Relaxed structures from a DFT study of these cases:
- the reaction W(CO)2* + CO(g) → W(CO)3* at the added W atom (originally bonded to 4 W) on W(110) with an adatom
- the reaction W(CO)3* → W(CO)3(g) at the added W atom (originally bonded to 4 W) on W(110) with an adatom
- the reaction W* + 3 CO(g) → W(CO)3(g) at the added W atom (originally bonded to 4 W) on W(110) with an adatom
- the etch reaction W(s) + 3 CO(g) → W(CO)3(g) of bulk W (Im-3m)
- the added W atom (originally bonded to 4 W) carrying 2 CO on W(110) with an adatom
- the added W atom (originally bonded to 4 W) carrying 3 CO on W(110) with an adatom

They can include metastable forms and reference structures, such as a clean host or a free molecule. Learned potentials proposed many of the starting structures, and made any amorphous part.

A slab (3 C, 3 O and 76 W atoms), relaxed in r2SCAN+rVV10 with the first 25 atoms held:
82
Lattice="15.8066 0 0 7.9033 11.1769 0 0 0 25" pbc="T T F"
W 0 0 6
W 3.161 0 6
W 6.323 0 6
W 9.484 0 6
W 12.645 0 6
W 1.581 2.235 6
W 4.742 2.235 6
W 7.903 2.235 6
W 11.065 2.235 6
W 14.226 2.235 6
W 3.161 4.471 6
W 6.323 4.471 6
W 9.484 4.471 6
W 12.645 4.471 6
W 15.807 4.471 6
W 4.742 6.706 6
W 7.903 6.706 6
W 11.065 6.706 6
W 14.226 6.706 6
W 17.387 6.706 6
W 6.323 8.941 6
W 9.484 8.941 6
W 12.645 8.941 6
W 15.807 8.941 6
W 18.968 8.941 6
W 7.88 4.467 8.148
W 11.033 4.469 8.139
W 14.273 4.465 8.12
W 17.437 4.474 8.128
W 7.905 0 8.174
W 11.061 0.022 8.187
W 14.226 0.02 8.191
W 3.175 2.225 8.172
W 6.312 2.226 8.169
W 9.47 2.244 8.161
W 12.653 2.24 8.205
W 15.832 2.241 8.168
W 4.752 4.467 8.169
W 6.319 6.709 8.169
W 9.477 6.699 8.189
W 12.645 6.711 8.179
W 15.82 6.708 8.178
W 18.976 6.711 8.171
W 7.902 8.943 8.157
W 11.063 8.928 8.175
W 14.228 8.935 8.173
W 17.389 8.943 8.163
W 20.545 8.946 8.165
W 9.484 11.174 8.173
W 12.645 11.166 8.178
W 15.8 0.002 10.329
W 4.742 2.219 10.339
W 7.923 2.243 10.319
W 17.376 2.225 10.331
W 6.323 4.472 10.32
W 12.667 4.547 10.262
W 15.877 4.474 10.348
W 18.959 4.468 10.32
W 7.853 6.743 10.319
W 17.403 6.729 10.344
W 20.538 6.7 10.342
W 9.468 8.92 10.342
W 12.642 8.9 10.345
W 15.809 8.937 10.337
W 18.97 8.94 10.34
W 22.122 8.941 10.337
W 11.064 11.16 10.339
W 14.225 11.167 10.341
W 17.381 11.172 10.329
W 9.446 4.47 10.386
W 11.025 6.74 10.444
W 14.247 6.711 10.38
W 20.542 11.137 10.422
W 11.041 2.296 10.491
W 14.227 2.268 10.481
C 14.343 4.596 11.708
C 11.216 4.267 11.848
C 12.52 1.311 11.918
O 10.338 5.289 12.11
W 12.735 3.264 12.645
O 14.108 4.55 13.059
O 12.412 1.466 13.275

A slab (3 C, 3 O and 76 W atoms), relaxed in r2SCAN+rVV10 with the first 25 atoms held:
82
Lattice="15.8066 0 0 7.9033 11.1769 0 0 0 25" pbc="T T F"
W 0 0 6
W 3.161 0 6
W 6.323 0 6
W 9.484 0 6
W 12.645 0 6
W 1.581 2.235 6
W 4.742 2.235 6
W 7.903 2.235 6
W 11.065 2.235 6
W 14.226 2.235 6
W 3.161 4.471 6
W 6.323 4.471 6
W 9.484 4.471 6
W 12.645 4.471 6
W 15.807 4.471 6
W 4.742 6.706 6
W 7.903 6.706 6
W 11.065 6.706 6
W 14.226 6.706 6
W 17.387 6.706 6
W 6.323 8.941 6
W 9.484 8.941 6
W 12.645 8.941 6
W 15.807 8.941 6
W 18.968 8.941 6
W 7.88 4.47 8.149
W 11.026 4.462 8.143
W 14.249 4.467 8.146
W 17.428 4.474 8.131
W 1.579 0.002 8.17
W 7.909 0 8.17
W 11.059 0.015 8.18
W 14.226 0.017 8.183
W 3.173 2.229 8.169
W 6.316 2.231 8.172
W 12.647 2.24 8.208
W 15.823 2.247 8.165
W 9.471 2.253 8.172
W 4.749 4.469 8.17
W 6.321 6.706 8.17
W 9.471 6.694 8.183
W 12.644 6.706 8.175
W 15.812 6.703 8.181
W 18.974 6.709 8.168
W 7.902 8.944 8.155
W 11.059 8.944 8.16
W 14.228 8.937 8.17
W 17.387 8.939 8.162
W 20.548 8.938 8.161
W 12.647 11.173 8.174
W 15.799 0.002 10.323
W 4.747 2.229 10.338
W 7.921 2.237 10.311
W 17.374 2.229 10.327
W 6.331 4.473 10.323
W 18.956 4.471 10.318
W 12.584 4.559 10.336
W 4.738 6.699 10.341
W 7.887 6.728 10.326
W 17.395 6.726 10.344
W 11.055 6.803 10.325
W 6.33 8.925 10.334
W 12.655 8.938 10.342
W 15.803 8.928 10.336
W 18.967 8.928 10.336
W 9.471 8.96 10.342
W 11.069 11.17 10.34
W 14.227 11.166 10.337
W 17.38 11.163 10.33
W 15.863 4.476 10.362
W 14.229 6.698 10.393
W 20.556 11.105 10.401
W 11.071 2.247 10.478
W 14.234 2.274 10.468
W 9.465 4.475 10.488
C 14.308 4.636 11.719
C 12.561 1.249 11.908
C 11.099 4.017 11.972
O 10.025 4.676 12.428
W 12.764 3.195 12.652
O 14.088 4.546 13.068
O 12.476 1.38 13.261

A slab (3 C, 3 O and 76 W atoms), relaxed in r2SCAN+rVV10 with the first 25 atoms held:
82
Lattice="15.8066 0 0 7.9033 11.1769 0 0 0 25" pbc="T T F"
W 0 0 6
W 3.161 0 6
W 6.323 0 6
W 9.484 0 6
W 12.645 0 6
W 1.581 2.235 6
W 4.742 2.235 6
W 7.903 2.235 6
W 11.065 2.235 6
W 14.226 2.235 6
W 3.161 4.471 6
W 6.323 4.471 6
W 9.484 4.471 6
W 12.645 4.471 6
W 15.807 4.471 6
W 4.742 6.706 6
W 7.903 6.706 6
W 11.065 6.706 6
W 14.226 6.706 6
W 17.387 6.706 6
W 6.323 8.941 6
W 9.484 8.941 6
W 12.645 8.941 6
W 15.807 8.941 6
W 18.968 8.941 6
W 9.452 2.228 8.147
W 15.825 2.233 8.145
W 11.049 4.474 8.133
W 15.819 6.709 8.147
W 1.58 0.001 8.17
W 7.891 0.01 8.187
W 14.23 0.016 8.186
W 3.16 2.238 8.17
W 6.294 2.225 8.155
W 12.656 2.234 8.165
W 4.734 4.478 8.178
W 7.866 4.453 8.159
W 14.255 4.473 8.16
W 17.397 4.473 8.175
W 6.316 6.713 8.166
W 9.469 6.714 8.156
W 12.657 6.707 8.181
W 18.971 6.71 8.171
W 7.9 8.946 8.166
W 11.064 8.942 8.179
W 14.229 8.92 8.193
W 17.379 8.942 8.171
W 20.547 8.945 8.167
W 12.643 11.172 8.172
W 18.96 11.175 8.167
W 3.161 0.013 10.345
W 15.801 0.005 10.338
W 4.773 2.23 10.33
W 17.375 2.224 10.33
W 6.328 4.488 10.319
W 9.499 4.502 10.333
W 12.67 4.473 10.281
W 15.813 4.468 10.286
W 18.968 4.477 10.335
W 7.902 6.724 10.319
W 17.364 6.719 10.331
W 20.542 6.719 10.343
W 15.794 8.936 10.34
W 18.955 8.93 10.348
W 9.473 8.962 10.345
W 12.622 9 10.344
W 20.529 11.107 10.329
W 6.334 0.008 10.358
W 11.081 2.177 10.358
W 11.043 6.745 10.415
W 22.127 8.943 10.351
W 17.385 11.157 10.351
W 14.215 2.244 10.518
W 7.967 2.269 10.503
W 14.187 6.701 10.567
C 12.424 2.827 11.845
C 12.376 6 11.931
C 9.053 2.962 12.056
W 11.107 4.372 12.307
O 13.517 2.315 12.43
O 13.477 6.621 12.436
O 9.597 3.182 13.183

A slab (3 C, 3 O and 76 W atoms), relaxed in r2SCAN+rVV10 with the first 25 atoms held:
82
Lattice="15.8066 0 0 7.9033 11.1769 0 0 0 25" pbc="T T F"
W 0 0 6
W 3.161 0 6
W 6.323 0 6
W 9.484 0 6
W 12.645 0 6
W 1.581 2.235 6
W 4.742 2.235 6
W 7.903 2.235 6
W 11.065 2.235 6
W 14.226 2.235 6
W 3.161 4.471 6
W 6.323 4.471 6
W 9.484 4.471 6
W 12.645 4.471 6
W 15.807 4.471 6
W 4.742 6.706 6
W 7.903 6.706 6
W 11.065 6.706 6
W 14.226 6.706 6
W 17.387 6.706 6
W 6.323 8.941 6
W 9.484 8.941 6
W 12.645 8.941 6
W 15.807 8.941 6
W 18.968 8.941 6
W 12.667 2.228 8.139
W 7.869 4.461 8.141
W 11.063 4.469 8.144
W 1.583 -0.001 8.17
W 7.898 0.009 8.19
W 11.059 0 8.174
W 3.154 2.236 8.173
W 6.305 2.227 8.151
W 9.476 2.233 8.175
W 15.816 2.228 8.165
W 4.729 4.473 8.172
W 14.252 4.49 8.153
W 17.393 4.471 8.176
W 6.316 6.718 8.171
W 9.475 6.712 8.168
W 12.651 6.701 8.184
W 15.818 6.71 8.153
W 18.972 6.71 8.172
W 7.903 8.946 8.163
W 11.069 8.94 8.169
W 14.231 8.919 8.195
W 20.544 8.944 8.169
W 17.38 8.95 8.18
W 12.652 11.173 8.169
W 22.132 11.17 8.164
W 3.165 0.005 10.341
W 1.591 2.224 10.342
W 4.769 2.229 10.334
W 14.235 2.203 10.313
W 12.646 4.41 10.325
W 6.322 4.486 10.304
W 9.438 4.521 10.335
W 15.809 4.477 10.298
W 18.965 4.473 10.339
W 7.881 6.742 10.33
W 17.367 6.709 10.334
W 20.533 6.721 10.347
W 9.48 8.95 10.334
W 18.957 8.948 10.337
W 22.123 8.947 10.347
W 12.625 8.971 10.333
W 15.808 8.95 10.339
W 7.912 11.171 10.345
W 20.553 11.155 10.341
W 6.336 0.013 10.356
W 9.491 0 10.395
W 11.11 2.212 10.363
W 7.916 2.267 10.437
W 11.033 6.719 10.396
W 14.197 6.681 10.552
C 9.537 2.665 11.79
C 12.48 5.85 11.999
W 10.977 4.473 12.363
O 13.458 6.611 12.455
O 9.815 2.951 13.061
C 10.891 5.785 13.942
O 10.893 6.603 14.741

A molecule (3 C, 3 O and 1 W atoms), relaxed in r2SCAN+rVV10:
7
pbc="F F F"
W 0.928 -0.846 -0.244
C 0.843 0.949 -0.832
O 0.778 2.055 -1.186
C -0.899 -0.999 -0.704
O -2.026 -1.08 -0.979
C 0.367 -0.233 1.453
O 0.01 0.153 2.491

A molecule (3 C, 3 O and 1 W atoms, net moment 2 μB), relaxed in r2SCAN+rVV10:
7
pbc="F F F"
W -0.323 -0.39 -0.51
C -0.149 -1.957 0.732
O -0.028 -2.829 1.477
C -0.512 1.168 -1.775
O -0.606 2.077 -2.477
C 0.549 0.66 0.863
O 1.069 1.272 1.691

A molecule (3 C, 3 O and 1 W atoms, net moment 2 μB), relaxed in r2SCAN+rVV10:
7
pbc="F F F"
W 0.447 -0.374 -0.427
C 0.401 -1.936 0.838
O 0.351 -2.81 1.589
C -0.764 0.624 0.711
O -1.485 1.219 1.387
C 0.517 1.181 -1.698
O 0.532 2.096 -2.4
